| crystal | space group | case | functional | remark | E_form [eV] |
|---|---|---|---|---|---|
| BaCa4Zn | P4/mmm | neutral B interstitial, 24-atom cell, from the pure elements | r2SCAN+SOC | doubtful: it includes the strain energy of another functional's geometry | 0.87 |
| Ga8P3As5 | Cm | neutral P-on-As antisite (site 2 of 5), 32-atom cell, from the pure elements | DFT (LDA) | doubtful: it includes the strain energy of another functional's geometry | -0.11 |